Computed values

Q: What does SOGGA give for cadmium replacing gallium in a sheet of BiSb2GaSe6 (substitution level 1/4) (remark: doubtful)?
A: The net spin magnetic moment per cell is 0.355 μB and the maximum local spin moment is 0.026 μB.